At the DFT (LDA) level, Ba3Ca2SnS6 [No. 5] (remark: doubtful: it includes the strain energy of another functional's geometry) shows a formation energy from the elements of -1.90 eV/atom. According to AM05, CsAgC2 [P42/mmc] has a formation energy from the elements of 0.40 eV/atom.